Computed values

monoclinic Be1 Cl3 Tl1(110) slab (space group C2/m), 6.8 Å thick film / HSE06 / conduction band minimum below the vacuum level 2.17 eV
monoclinic Li1 O6 Ru1 Sc1 Ti1 (space group P21) / vdW-DF (remark: doubtful: it includes the strain energy of another functional's geometry) / enthalpy of formation -2.67 eV/atom
tetragonal B2 Rh5 Sc2 V1 (space group P4/mbm), neutral Sc antisite on the Rh site (Sc_Rh) (14-fold site), 40 atoms/cell / r²SCAN / maximum host-atom displacement 0.161 Å
Sc2HfPd3Ge3 (space group Amm2), neutral Sc-on-Pd antisite (4-fold site), 36-atom cell / r²SCAN / average outward displacement of the defect's nearest neighbors 0.061 Å / maximum host-atom displacement 0.157 Å
IrO2 (space group P42/mnm), (100) surface, 6.7 Å film / PBEsol / mean nearest-neighbour distance 1.951 Å / film thickness (nucleus to nucleus) 6.513 Å / minimum nearest-neighbour distance 1.947 Å
brownmillerite dicalcium aluminate, Y-for-Ca substitution (Y_Ca), 1 out of 8 / HSE06 / a-axis lattice constant 14.51 Å / unit-cell parameter b 5.369 Å / c-axis length 5.237 Å / ⟨d_NN⟩ (dopant site, 7-fold coordination) 2.361 Å / ΔV_atom/V_atom 0.463 %
Ga5As4Sb (space group Cm), Al substituting for Ga (site 2 of 5), 1 in 15 / PBEsol0 / calculated width of the largest electronic gap close to E_F 1.119 eV / calculated gap between the highest occupied and lowest unoccupied levels 1.119 eV
trigonal B1 Fe6 Si2 (space group P31m), neutral Fe antisite on the Si site (Fe_Si), 27-atom cell, chemical potentials of the pure elements / PET-OMat-S (machine-learned potential) / defect formation energy 1.57 eV
tetragonal In1 Ir2 Sc1 (space group P4/mmm), neutral Ir vacancy (V_Ir), 32 atoms/cell / MVS / density of electronic states g(E) within roughly 0.4 eV on either side of the Fermi level 0.275 states/eV per atom
trigonal As4 Ga1 In3(11-20) slab (space group P3m1), 10.5 Å thick film / r²SCAN / conduction band minimum below the vacuum level 4.05 eV
orthorhombic V1 W1(100) slab (space group Cmmm), 7.7 Å thick film / WC / magnetic moment per atom 0.39 μB per atom
cubic Pt7 Sc1 (space group Fm-3m), neutral Sc vacancy (V_Sc), 32-atom cell, Pt-rich growth conditions / r²SCAN / defect formation energy -0.33 eV
Co2ZnSi, (110) film, about 11 Å thick (on the ordered crystal's own axes), with Ir for the outermost Co / r²SCAN / density of electronic states g(E) within roughly 0.2 eV on either side of the Fermi level 0.494 states/eV per atom
RbBrF2 (space group P63/mmc), Se substituting for Br, 1 in 8 / r²SCAN / net spin magnetization integrated over the cell 1.002 μ_B / largest local spin magnetic moment μ_spin 0.504 μ_B
PdNiSb4 (space group P21/c) / PBEsol / enthalpy of formation -0.29 eV/atom
La8CoCu2 (space group C2/m), Cd substituting for Cu, 1 in 6 / HSE12 / density of electronic states g(E) within roughly 0.4 eV on either side of the Fermi level 0.805 states/eV per atom